| formula | space group | case | method | unit-cell parameter a [angstrom] | lattice constant c [angstrom] | average distance from the dopant site to its 12 nearest neighbors [angstrom] | relative change in mean atomic volume [%] |
|---|---|---|---|---|---|---|---|
| intermetallic MgRh2Pt | P4/mmm, #123 | Pb_Mg defect, 1/8 substitution | DFT (r2SCAN) | 3.900 | 3.880 | 2.795 | 1.627 |